r2SCAN meta-GGA run on Ca2Pt3AuZn4 [P-4m2] finished: L* = 84, CIELAB a* = -4, CIE b* = 6, C* value in CIELAB color space = 7
r²SCAN+rVV10 shifted to the HSE06 gap run on C16H24CoN6O12 [#2] finished: absorption threshold for vertical transitions at α = 1 μm⁻¹ = 3.91 eV, calculated offset of the absorption onset above the band gap = 0.09 eV, absorption threshold for vertical transitions at α = 10 μm⁻¹ = 5.46 eV, direct-transition absorption coefficient α(589 nm) = 0.00 per μm, limiting efficiency of a 0.5-micrometre-thick solar cell based on the direct absorption spectrum = 0.1 %